## Sb2SSeTe, two-dimensional (2D) nanosheet, +4.5% biaxial strain in its plane
LDA results
remark: doubtful
CBM depth below vacuum: 4.94 eV

## rhombohedral PbCdSe2 [R-3m, no. 166]
PBEsol results
remark: without LO-TO splitting
highest Γ-point phonon frequency: 152 1/cm

## rhombohedral TaNbFe4In2 [R-3m, no. 166], +2.4% biaxial strain in the (0001) plane, other dimensions held
PBE results
remark: doubtful
N(E) within ~0.2 eV of EF: 0.226 states/eV per atom

## tetragonal NaLiCu2Se2 [P4mm, no. 99], -3% uniaxial strain along [001]
PBEsol results
remark: without LO-TO splitting
highest Γ-point phonon frequency: 224 1/cm

## tetragonal InPb4Te5 [I4/mmm, no. 139], -3% uniaxial strain along [100], other dimensions held
PBEsol results
elastic strain energy: 7.466 meV/atom
uniaxial stress (+ tensile, − compressive): -2.539 GPa

## cubic HfCo2 [Fd-3m, no. 227]
PBEsol results
remark: doubtful
spin polarization near the Fermi level: -32.58 %
max. atomic spin moment ms: 0.586 μ_B

## monoclinic HfZrTi2O8 [Pm, no. 6], +1.6% biaxial strain in the (001) plane, other dimensions held
PBE results
me*: 1.09 m₀

## trigonal Ge2SbInS5 [P3m1, no. 156]
r²SCAN+rVV10 results
enthalpy of formation: -0.41 eV atom⁻¹

## Y5AlP6 [P-6m2]
PET-MAD-S 1.6+D3(BJ) (machine-learned potential) results
cell volume per atom: 26.5 Å³ per atom

## trigonal ScGe2SbS5 [P3m1, no. 156]
LDA results
direction-averaged hole mass mh (harmonic mean): 1.294 m₀

## orthorhombic TiTaNbCo9 [Amm2, no. 38]
PBE results
remark: doubtful
net magnetization: 0.35 μB per atom

## monoclinic Ga4Al4N5P3 [Pm, no. 6], -2.25% uniaxial strain along [001]
MACE-MPA-0 (machine-learned potential) results
elastic strain energy: 3.629 meV/atom
uniaxial stress (+ tensile, − compressive): -3.656 GPa

## orthorhombic ZrGeSi2O8 [Cmm2, no. 35]
PBE results
me*: 0.50 m₀

## monoclinic Ti2SiGe [P2/m, no. 10], -3.6% uniaxial strain along [100]
PBE results
remark: without LO-TO splitting
highest Γ-point phonon frequency: 341 1/cm

## tetragonal PbAl2HfO6 [I-42m, no. 121], at 5 GPa
PET-MAD-S 1.6 (machine-learned potential) results
cell volume per atom: 10.1 Å³ per atom

## monoclinic Pt2Re2Se7Te [Pm, no. 6]
LDA results
remark: doubtful: it includes the strain energy of another functional's geometry
enthalpy of formation: -0.03 eV atom⁻¹

## cubic Sc2AuSn [F-43m, no. 216]
PBEsol results
cell volume per atom: 20.4 Å³ per atom

## monoclinic Ru2SnSeS2 [Pc, no. 7], +1% biaxial strain in the (010) plane
PBE results
cell volume per atom: 18.4 Å³ per atom

## GeSb2STe3, two-dimensional (2D) nanosheet, +1.6% uniaxial strain along a shortest lattice vector
PBEsol results
elastic strain energy: 1.324 meV/atom
in-plane uniaxial stress (+ tensile, − compressive): 1.435 N/m

## orthorhombic Mg3SeTe2 [Imm2, no. 44], +1.5% biaxial strain in the (010) plane
LDA results
theoretical minimum direct energy gap: 2.151 eV

## monoclinic YGa2AlN4 [Pm, no. 6], +1.6% biaxial strain in the (001) plane
PET-OMAD-S (machine-learned potential) results
elastic strain energy: 4.849 meV/atom
mean in-plane stress σ∥ (positive = tensile): 3.750 GPa

## monoclinic WNbVSi6 [P2, no. 3], -1.6% uniaxial strain along [001]
SevenNet-l3i5 (machine-learned potential) results
cell volume per atom: 13.7 Å³ per atom

## PdIrGe [P63/mmc], at 16 GPa
PET-MAD-S 1.6 (machine-learned potential) results
cell volume per atom: 13.6 Å³ per atom

## hexagonal ScNbP2Cl2 [P-6m2, no. 187]
WC results
theoretical band-gap energy: 0.00 eV